First-principles data

At the PBEsol level, interstitial B at the Σ7 (321)[-111] symmetric tilt grain boundary in CsCl-type RuAl (1.0 solute atoms/nm²) (remark: not checked against measurements) shows a segregation energy from the same sort of site in bulk RuAl (negative if bound) at the most stable site of -1.49 eV.